Calculated properties

N substituting for C in Sc3C2 (space group P-3m1) (1 in 14) was studied in DFT-r2SCAN, where its substitution energy E_sub equals -3.05 eV. Neutral v(As) (site 1 of 6) in Ga4PAs3 (space group No. 156) (supercell of 48 atoms) was studied in DFT-r2SCAN, where its average nearest-neighbor outward relaxation at the defect site equals -0.280 angstrom and its largest displacement of a host atom equals 0.324 angstrom. Mo4S3Te5 (space group No. 8) was studied in GW (G₀W₀@PBE), where its theoretical band-gap energy equals 0.78 eV. Ga2Al3As3Sb2 (space group No. 119) was studied in DFT-PBEsol (remark: doubtful), where its average high-frequency dielectric constant equals 13.13 and its zero-frequency electronic refractive index (directional average) equals 3.623.